Simulation summary

Calculations on Sr2LaTaO6 (space group R-3) with r²SCAN yield a theoretical density of 6.438 g/cc, a nearest-neighbor distance averaged over all atoms of 2.139 Å, a unit-cell parameter a of 6.066 Å, a unit-cell edge length c of 14.36 Å and an average nearest-neighbor distance around Sr (CN = 3) of 2.495 Å.

With r²SCAN, we obtain for La3SnP4 (space group Pm-3m) a theoretical density of 5.083 g/cc, a nearest-neighbor distance averaged over all atoms of 2.997 Å, a unit-cell parameter a of 5.994 Å, an average nearest-neighbor distance around Sn (CN = 6) of 2.997 Å and an average nearest-neighbor distance around La (CN = 6) of 2.997 Å.

With r²SCAN, we obtain for BaSrRu4P4 (space group Cmmm) a theoretical density of 6.494 g/cc, a nearest-neighbor distance averaged over all atoms of 2.526 Å, a unit-cell parameter a of 5.706 Å, a unit-cell parameter b of 11.83 Å, a unit-cell edge length c of 5.705 Å and an average nearest-neighbor distance around Ba (CN = 22) of 3.640 Å.

With r²SCAN, we obtain for Ta2Nb3Bi (space group Amm2) a theoretical density of 12.38 g/cc, a nearest-neighbor distance averaged over all atoms of 2.862 Å, a unit-cell parameter a of 3.554 Å, a unit-cell parameter b of 4.652 Å, a unit-cell edge length c of 13.79 Å and an average nearest-neighbor distance around Nb (CN = 8) of 2.905 Å.

With r²SCAN, we obtain for Ga5NAs4 (space group R3m) a theoretical density of 5.386 g/cc, a nearest-neighbor distance averaged over all atoms of 2.299 Å, a unit-cell parameter a of 3.870 Å, a unit-cell edge length c of 47.23 Å and a mean first-shell distance ⟨R⟩ for the Ga site of 2.363 Å.

Calculations on Pd4CuIn (space group P3m1) with GGA-PBEsol yield a theoretical density of 11.03 g/cc, a nearest-neighbor distance averaged over all atoms of 2.686 Å, a unit-cell parameter a of 2.842 Å, a unit-cell edge length c of 13.00 Å and a mean bond length between the Pd site and its 12 nearest neighbours of 2.785 Å.

Calculations on YZrBi (space group I4/mmm) with r²SCAN yield a theoretical density of 8.108 g/cc, a nearest-neighbor distance averaged over all atoms of 3.117 Å, a unit-cell parameter a of 4.334 Å, a unit-cell edge length c of 16.97 Å and a mean bond length between the Y site and its 5 nearest neighbours of 3.162 Å.

Calculations on ZrInSe (space group P4/nmm) with r²SCAN yield a theoretical density of 7.216 g/cc, a nearest-neighbor distance averaged over all atoms of 2.825 Å, a unit-cell parameter a of 3.881 Å, a unit-cell edge length c of 8.711 Å and a mean bond length between the In site and its 4 nearest neighbours of 2.744 Å.

With GGA-PBEsol, we obtain for Sc4FeRu3In4 (space group Imm2) a theoretical density of 7.918 g/cc, a nearest-neighbor distance averaged over all atoms of 2.726 Å, a unit-cell parameter a of 4.690 Å, a unit-cell parameter b of 9.376 Å, a unit-cell edge length c of 9.522 Å and an average nearest-neighbor distance around Ru (CN = 14) of 2.999 Å.

With r²SCAN, we obtain for ZrCo2Sb2 (space group I4/mmm) a theoretical density of 8.386 g/cc, a nearest-neighbor distance averaged over all atoms of 2.578 Å, a unit-cell parameter a of 4.048 Å, a unit-cell edge length c of 10.94 Å and a mean bond length between the Sb site and its 5 nearest neighbours of 2.500 Å.

With r²SCAN, we obtain for Zr4CN3 (space group Pmmm) a theoretical density of 7.055 g/cc, a nearest-neighbor distance averaged over all atoms of 2.297 Å, a unit-cell parameter a of 3.268 Å, a unit-cell parameter b of 4.610 Å, a unit-cell edge length c of 6.546 Å and a mean bond length between the Zr site and its 6 nearest neighbours of 2.310 Å.

Calculations on Y2Cu2Sn2Se5S (space group P1) with GGA-PBEsol yield a theoretical density of 5.956 g/cc, a nearest-neighbor distance averaged over all atoms of 2.543 Å, a unit-cell parameter a of 3.949 Å, a unit-cell parameter b of 6.871 Å, a unit-cell edge length c of 10.41 Å and an average distance between each S atom and its closest neighbour of 2.304 Å.

With r²SCAN, we obtain for In4S4TeSe (space group Imm2) a theoretical density of 4.154 g/cc, a nearest-neighbor distance averaged over all atoms of 2.511 Å, a unit-cell parameter a of 7.428 Å, a unit-cell parameter b of 7.601 Å, a unit-cell edge length c of 11.24 Å and an average nearest-neighbor distance around Te (CN = 2) of 2.729 Å.

Calculations on Al3N2As (space group P3m1) with GGA-PBEsol yield a theoretical density of 3.780 g/cc, a nearest-neighbor distance averaged over all atoms of 2.071 Å, a unit-cell parameter a of 3.109 Å, a unit-cell edge length c of 19.30 Å and a mean first-shell distance ⟨R⟩ for the Al site of 2.088 Å.

With r²SCAN, we obtain for Pd2HgCu3 (space group P4/mmm) a theoretical density of 11.84 g/cc, a nearest-neighbor distance averaged over all atoms of 2.616 Å, a unit-cell parameter a of 3.141 Å, a unit-cell edge length c of 8.590 Å and a mean bond length between the Hg site and its 8 nearest neighbours of 2.727 Å.

With r²SCAN, we obtain for Ga5In3As8 (space group P3m1) a theoretical density of 5.392 g/cc, a nearest-neighbor distance averaged over all atoms of 2.497 Å, a unit-cell parameter a of 4.110 Å, a unit-cell edge length c of 27.21 Å and a mean bond length between the As site and its 4 nearest neighbours of 2.530 Å.

With r²SCAN, we obtain for SrGa2Al4 (space group Cmmm) a theoretical density of 4.030 g/cc, a nearest-neighbor distance averaged over all atoms of 2.729 Å, a unit-cell parameter b of 15.17 Å and a mean bond length between the Sr site and its 16 nearest neighbours of 3.432 Å.

Calculations on Ba2MgB2O6 (space group C2/m) with GGA-PBEsol yield a theoretical density of 5.148 g/cc, a nearest-neighbor distance averaged over all atoms of 1.696 Å, a unit-cell parameter a of 9.248 Å, a unit-cell parameter b of 5.320 Å, a unit-cell edge length c of 6.250 Å and a lattice parameter β (conventional cell) of 119.1 °.

With r²SCAN, we obtain for Rh6GaSn (space group Cmmm) a theoretical density of 11.57 g/cc, a nearest-neighbor distance averaged over all atoms of 2.702 Å, a unit-cell parameter a of 5.550 Å, a unit-cell parameter b of 7.481 Å, a unit-cell edge length c of 5.569 Å and an average nearest-neighbor distance around Sn (CN = 12) of 2.750 Å.

With r²SCAN, we obtain for Zr3C2 (space group P-3m1) a theoretical density of 6.285 g/cc, a nearest-neighbor distance averaged over all atoms of 2.285 Å, a unit-cell parameter a of 3.349 Å, a unit-cell edge length c of 8.099 Å and a mean first-shell distance ⟨R⟩ for the Zr site of 2.326 Å.

Calculations on In8PAs3Sb4 (space group R3m) with r²SCAN yield a theoretical density of 5.486 g/cc, a nearest-neighbor distance averaged over all atoms of 2.700 Å, a unit-cell parameter a of 4.461 Å, a unit-cell edge length c of 87.54 Å and a mean bond length between the In site and its 4 nearest neighbours of 2.735 Å.

With r²SCAN, we obtain for VNb (space group P4/nmm) a theoretical density of 7.626 g/cc, a nearest-neighbor distance averaged over all atoms of 2.681 Å, a unit-cell parameter a of 3.143 Å, a unit-cell edge length c of 6.342 Å and a mean bond length between the Nb site and its 14 nearest neighbours of 2.941 Å.

With HSE06+D3, we obtain for Li2ZrI6 (space group R-3) a theoretical density of 4.564 g/cc, a nearest-neighbor distance averaged over all atoms of 2.882 Å, a unit-cell parameter a of 7.220 Å, a unit-cell edge length c of 20.95 Å and a mean bond length between the Zr site and its 6 nearest neighbours of 2.859 Å.

Calculations on Ba2AgO2F (space group R-3m) with r²SCAN yield a theoretical density of 5.315 g/cc, a nearest-neighbor distance averaged over all atoms of 2.348 Å, a unit-cell parameter a of 4.186 Å, a unit-cell edge length c of 26.78 Å and a mean bond length between the Ag site and its 2 nearest neighbours of 2.027 Å.